Calculated properties

r2SCAN+SOC predicts that a substitutional aluminum impurity at the magnesium site (Al_Mg) in monoclinic BaMgSiS4 in P2_1/m (1 out of 4) has a calculated widest gap near the Fermi level of 1.392 eV and a calculated gap between filled and empty levels of 0.909 eV.